| Compound | Space group | Functional | Remark | ΔE_mix vs. Amm2 WMoIrCo5 and Amm2 WMoIrCu5 [meV atom⁻¹] |
|---|---|---|---|---|
| WMoIrCoCu4 | #38 | vdW-DF-cx | doubtful: it includes the strain energy of another functional's geometry | 35.06 |